DFT results

MoWAu10 (space group C2/m) was studied in PBEsol+SOC (remark: doubtful: it includes the strain energy of another functional's geometry), where its mixing enthalpy with respect to Cmmm WAu5 and Cmmm MoAu5 equals 2.419 meV per atom.